Calculated properties

According to DD-PBE0 on HSE06 geometries, the Mn_Ga-F_i associate in gallium mononitride (charge -1, spin 2, about Cs symmetry, nucleus: F with 1 Mn at 1.82 Å and 2 Ga at 2.04 Å, part of the defect, 1.82 Å from the atom with the most spin) has an a_iso(¹⁹F) of 5.51 MHz, an anisotropic ¹⁹F hyperfine constant b (A∥ = a + 2b) of -10.2 MHz and a spin density integrated over the atom's Voronoi cell of 0.011 electrons.